crystal  system  theory  remark  result
hydroxylated m-HfO2(-111) surface with terminal OH, bridging OH and H2O coverages of 2.3, 2.3 and 2.3 nm⁻²  O atom (bonded to C; accepting 2 H bonds from O) of intact adsorbed hexafluoroacetylacetone (enol), coverage 0.76 per nm²  r²SCAN on r²SCAN+rVV10 geometries  at best metastable, as a reacted form is lower; a bond of the surface opens  Bader charge on O in the ground state -1.21 e; atoms-in-molecules (AIM) charge on O with the core vacancy present and its charge counted -0.71 e; increase in the adsorbate's Bader electron population with the core hole (an overestimate of the charge transfer) 0.22
hydroxylated α-cristobalite SiO2(101) (single silanols, 4.9 OH/nm²)  surface O atom (bonded to Si, and to Sb of the adsorbate; 0.4 Å below the adsorbate-free surface's top heavy atom) beside the adsorbed product of the step O-SbBr2* + H2O → O-SbBr(OH)* + HBr (earlier: SbBr3 binds at O-H and loses Br as HBr), coverage 0.61 per nm²  r²SCAN on r²SCAN+rVV10 geometries  the product may have lower forms; less sure, as electrons probably drifted into a level that the hole pulls down  atoms-in-molecules (AIM) charge on O with the core vacancy present and its charge counted -0.85 e
corundum (Al2O3)  hafnium substituting for aluminum adjacent to an oxygen interstitial, charge -1, atom: O with 2 Al at 1.79 to 1.83 Å, 1 Hf at 1.99 Å and 2 O at 2.16 to 2.21 Å, 2.0 Å from the defect  r2SCAN meta-GGA  -  ground-state Bader charge of O -1.50 e; defect-induced change in the Bader charge on oxygen 0.17 e
m-ZrO2  aluminum substituting for zirconium adjacent to lanthanum substituting for zirconium, charge -2  r2SCAN meta-GGA  -  Bader charge of one O atom 4.0 Å from the defect center -1.35 e; Bader charge of one O atom 4.3 Å from the defect center -1.36 e